DFT results

We ran r2SCAN on alpha-H$_2$Mg and found that its total energy with respect to the Pbcn structure is -2.09 meV per atom.
We ran PBE+D3(BJ) on rutile GeO$_2$ (space group P4$_2$/mnm) (started as Pnnm) (remark: doubtful: it includes the strain energy of another functional's geometry) and found that its total energy with respect to the Pbcn structure is -32.58 meV per atom.